Calculated properties

| Crystal | Space group | Theory | Remark | Result |
|---|---|---|---|---|
| Nb3TiRh2 | P4mm, no. 99 | PET-OMat-S (machine-learned potential) | - | softest optical mode frequency at q = 0 (negative if unstable) 46.52 cm⁻¹ |
| Sc2GaAl2N5 | R3m, no. 160 | SevenNet-0+D3(BJ) (machine-learned potential) | without LO-TO splitting | ω_max(Γ) 761 cm⁻¹ |